First-principles data

With a collision-limit estimate on ωB97M-V//PBE0-D3(BJ), we obtain for the gas-phase reaction InMe2I → InMe2 + I (remark: not checked against measurements) a log10 of the upper limit to the high-pressure-limit rate constant (s⁻¹) at 200 °C of -16.4, a log10 of the upper limit to the high-pressure-limit rate constant (s⁻¹) at 300 °C of -10.6 and a log10 of the upper limit to the high-pressure-limit rate constant (s⁻¹) at 400 °C of -6.6.

Calculations on polar orthorhombic (Pca21) HfO2 with Si on 6.25% of the cation sites ((001) film at -3% biaxial strain, one quasi-random Hf30Si2O64 cell) with DFT (LDA) (remark: not checked against measurements) yield a unit-cell parameter a of 5.051 Å, a lattice parameter b of 4.800 Å and a c of 5.093 Å.

Calculations on a Ga atom (neighbours O at 1.86, 1.89, 1.92, 1.97 and 2.05 Å; nearest metal Ga at 2.75 Å; 4.2 Å from the defect) at interstitial H (charge 0; as H on metal; nearest metals Zn at 1.6 Å, Ga at 3.5 Å, Ga at 4.1 Å, Ga at 4.2 Å and In at 4.4 Å) in amorphous InGaZnO4 of low density (4.75 g/cm³) with LAK on r²SCAN geometries (remark: a learned potential made the glass; the isotropic part lacks core polarization; this form is never the stable one in HSE06) yield an a_iso for ⁶⁹Ga of -34.2 MHz, a principal value of A(⁶⁹Ga) with the smallest magnitude of -32.7 MHz, a ⁶⁹Ga hyperfine tensor eigenvalue of second-largest magnitude of -34.7 MHz and a largest-magnitude principal value of the ⁶⁹Ga hyperfine tensor of -35.2 MHz.

Calculations on the aqueous cleavage of the Si-N bond of Si(NH2)3-N(CH3)2 (a cluster model of SiCN) by F⁻ (3 further explicit waters, etchant at 1 mol/L, associative path) with ωB97M-V/SMD//B3LYP-D4 (remark: this method missed its lab check) yield an E_elec(PC) rel. to isolated reactants of -85.5 kJ mol⁻¹.

Calculations on a Zn atom (bonded to 3 O; to 4 O without the defect; 1.75 Å from the defect) at an O vacancy (charge 0; the missing O was bonded to 2 In and 1 Zn; nearest metals In at 1.7 Å, Zn at 1.7 Å, In at 1.8 Å, Zn at 3.4 Å and Zn at 3.5 Å) in amorphous indium zinc oxide with an atomic In:Zn ratio of 1:1 with LAK on r²SCAN geometries (remark: such values missed their lab check; a learned potential made the glass) yield a ⁶⁷Zn NQCC (C_Q) of 31.4 MHz.

Calculations on the reaction [C4H7O2]* + HfCp(NMe2)3 → NMe2* + [C4H7O2]Hf(C5H5)(NMe2)2 (HfCp(NMe2)3 = (cyclopentadienyl)tris(dimethylamido)hafnium) at a full inhibitor layer of butanoic acid (bound by nPrCOOH + OH* → C4H7O2* + H2O; 3.4 per nm²), less one molecule per cell, on a-SiO2 with a surface OH coverage of 4.1 per nm² (1.45 nm² surface unit cell, gas-phase pressure of 10 Pa) with transition-state theory on r²SCAN+rVV10 (remark: not checked against measurements; a higher saddle may lie on the way; an unconfirmed saddle; one patch of a glass that a learned potential made; the slab has a lower form; with estimated vibrations) yield a log10(A / s⁻¹) for the reaction from the adsorbed state at 250 °C of 10.2 and a decadic logarithm of the rate coefficient in s⁻¹ for reaction out of the adsorbed state at 250 °C of -7.1.

Calculations on C at the asymmetric 52.2° grain boundary (3 -4 0)/(2 -11 10) (Σ75) in fcc Cu (lowest-energy configuration found, 4.17 solute atoms/nm²) with r²SCAN + Landauer transport (remark: this method missed its lab check on pure metals' clean boundaries; the solute changed the boundary's structure; a lower structure may exist) yield an added area-specific resistance vs. the undoped boundary of 0.275 fΩ m², a specific resistance (resistance × area) of 0.470 fΩ m², a mean probability of electron backscattering at the interface of 35.5 % and a ballistic Landauer conductance per unit area of 0.7538 ×10¹⁵ S/m².

With DFT-r2SCAN, we obtain for an O atom (bonded to 3 In and 1 Ga; 3.46 Å from the defect) at interstitial H (charge +1; as a hydroxyl; nearest metals In at 2.6 Å, In at 2.7 Å, Zn at 2.7 Å, Zn at 2.8 Å and Zn at 3.0 Å) in a-In–Ga–Zn–O with cation ratio In:Ga:Zn = 2:1:2 (remark: not checked against measurements; a learned potential made the glass; without the cell's charged background, about 0.2 eV higher per unit of positive charge; with the core hole its sign may differ) an initial-state O 1s core-level binding energy shift relative to the O average in the defect-free film of 0.13 eV and an O 1s BE shift (initial state only, same atom, defective minus pristine) of 0.15 eV.

Calculations on the reaction CoF2Cl(g) → CoF2(g) + Cl(g) with ωB97M-V//ωB97X-D3(BJ) (remark: not checked against measurements) yield a ΔE_diss(0 K) of 1.87 eV.

With harmonic transition-state theory on RPBE//rev-vdW-DF2, we obtain for the surface reaction SiF(ads) + H(ads) → HF(ads) + Si(ads) on Si-terminated IrSi(011) (lattice parameters b < a < c) a log10 of the forward reaction rate per site in s⁻¹ at unit coverages and 200 °C of -7.7, a log10 of the forward reaction rate per site in s⁻¹ at unit coverages and 300 °C of -4.1, a log10 of the forward reaction rate per site in s⁻¹ at unit coverages and 400 °C of -1.6 and a log10 of the reverse rate coefficient in s⁻¹ per surface site at 300 °C, for unit coverages of the reacting species of 7.0.

Calculations on ZrBr3 (space group P63/mcm) with rev-vdW-DF2 (remark: has imaginary modes; open d shells are described poorly without a U) yield a minimum Br-Zr distance of 2.700 Å and a minimum Zr-Zr distance of 3.096 Å.

Calculations on aqueous [GeF2(OH)3]⁻ (trigonal bipyramidal, singlet) with B3LYP-D4/C-PCM with no outer waters yield an O-H bond distance (most positive H) of 0.970 Å, an E_ZPE of 118.9 kJ mol⁻¹ and a CN(Ge) of 5.